- NaLaCd2O4 (I4/mmm): r²SCAN shifted to the HSE06 gap real part of the refractive index at 589 nm with the electric field perpendicular to c 2.19, index of refraction for c-polarized light (589 nm) 2.21
- Sr4PS2Cl (I4/mmm): r²SCAN+rVV10 shifted to the HSE06 gap real part of the refractive index at 589 nm with the electric field perpendicular to c 2.47, index of refraction for c-polarized light (589 nm) 2.58
- Sc6MoO12 (R-3): r²SCAN shifted to the HSE06 gap real part of the refractive index at 589 nm with the electric field perpendicular to c 2.30, index of refraction for c-polarized light (589 nm) 2.26
- KGdSiTe4 (P21): r²SCAN+rVV10 shifted to the HSE06 gap refractive index n for 589 nm light polarised normal to (001) 2.82, refractive index at 589 nm for light polarized along b 3.19, index of refraction along a at a wavelength of 589 nm 3.24
- Fr(O2)4 (Immm): r²SCAN shifted to the HSE06 gap index of refraction along a at a wavelength of 589 nm 2.71, refractive index at 589 nm for light polarized along b 4.00, index of refraction for c-polarized light (589 nm) 1.80
- BaPtCl6 (R-3m): r²SCAN+rVV10 shifted to the HSE06 gap real part of the refractive index at 589 nm with the electric field perpendicular to c 2.20, index of refraction for c-polarized light (589 nm) 2.35
- Pb2(PO4)I (P21/c): r²SCAN shifted to the HSE06 gap n (λ = 589 nm, E at 30° to c) 2.10, refractive index at 589 nm for light polarized along b 2.23, refractive index at 589 nm in a direction 51° from the a axis 2.23
- K2UTiSe4 (P2/m): r²SCAN+rVV10 shifted to the HSE06 gap refractive index at 589 nm in a direction 4° from the a axis 0.99, refractive index at 589 nm for light polarized along b 1.87, index of refraction at 589 nm almost perpendicular to the ab-plane 2.45
- C20H8Br2O2 (P21/c): r²SCAN+rVV10 shifted to the HSE06 gap refractive index at 589 nm in a direction 28° from the a axis 1.60, n (λ = 589 nm, E at 21° to c) 2.23, refractive index at 589 nm for light polarized along b 2.58
- FrHoCdSe3 (Cmcm): r²SCAN+rVV10 shifted to the HSE06 gap index of refraction along a at a wavelength of 589 nm 2.50, refractive index at 589 nm for light polarized along b 2.38, index of refraction for c-polarized light (589 nm) 2.54
- Sr2Co(SeO3)2Cl2 (P21/c): r²SCAN+U shifted to the HSE06 gap refractive index n for 589 nm light polarised normal to (001) 1.81, index of refraction along a at a wavelength of 589 nm 1.89, refractive index at 589 nm for light polarized along b 1.89
- Cs4RbNaBi2 (P-6m2): r²SCAN+rVV10 shifted to the HSE06 gap real part of the refractive index at 589 nm with the electric field perpendicular to c 3.14, index of refraction for c-polarized light (589 nm) 2.40
- Ba2Cd(BO3)2 (C2/m): r²SCAN shifted to the HSE06 gap n (λ = 589 nm, E at 16° to c) 1.78, refractive index at 589 nm for light polarized along b 1.84, refractive index at 589 nm in a direction 13° from the a axis 1.84
- MnNBr3 (C2/m): r²SCAN+U+rVV10 shifted to the HSE06 gap refractive index at 589 nm for light polarized along b 1.57, refractive index at 589 nm in a direction 43° from the a axis 1.75, n (λ = 589 nm, E at 44° to c) 2.44
- SrZnOS (Cmcm): r²SCAN shifted to the HSE06 gap index of refraction along a at a wavelength of 589 nm 2.27, refractive index at 589 nm for light polarized along b 2.19, index of refraction for c-polarized light (589 nm) 2.10
- K4NpPu3O12 (C2/m): r²SCAN shifted to the HSE06 gap refractive index at 589 nm in a direction 4° from the a axis 2.68, index of refraction at 589 nm almost perpendicular to the ab-plane 3.11, refractive index at 589 nm for light polarized along b 3.13
- SrAl4Sb2O12 (I4/m): r²SCAN shifted to the HSE06 gap real part of the refractive index at 589 nm with the electric field perpendicular to c 1.78, index of refraction for c-polarized light (589 nm) 1.81
- FrTl5Br6 (C2/m): r²SCAN+rVV10 shifted to the HSE06 gap refractive index at 589 nm in a direction 30° from the a axis 2.18, refractive index at 589 nm for light polarized along b 2.18, n (λ = 589 nm, E at 49° to c) 2.20
- NaYGeCl6 (P-31c): r²SCAN+rVV10 shifted to the HSE06 gap real part of the refractive index at 589 nm with the electric field perpendicular to c 1.95, index of refraction for c-polarized light (589 nm) 1.88
- Na2GeTeO6 (P-31c): r²SCAN shifted to the HSE06 gap real part of the refractive index at 589 nm with the electric field perpendicular to c 1.80, index of refraction for c-polarized light (589 nm) 1.73
- C20H18O (P-1): r²SCAN+rVV10 shifted to the HSE06 gap n (λ = 589 nm, E at 32° to c) 1.77, n (λ = 589 nm, E at 52° to b) 1.81, refractive index at 589 nm in a direction 23° from the a axis 2.08
- GeTe2F12 (Pnnm): r²SCAN shifted to the HSE06 gap index of refraction along a at a wavelength of 589 nm 1.48, refractive index at 589 nm for light polarized along b 1.54, index of refraction for c-polarized light (589 nm) 1.55
- Rb6OBr4 (R-3c): r²SCAN+rVV10 shifted to the HSE06 gap real part of the refractive index at 589 nm with the electric field perpendicular to c 1.66, index of refraction for c-polarized light (589 nm) 1.67
- BaIn2Sb4 (Pnma): r²SCAN+rVV10 shifted to the HSE06 gap index of refraction along a at a wavelength of 589 nm 5.19, refractive index at 589 nm for light polarized along b 4.25, index of refraction for c-polarized light (589 nm) 4.86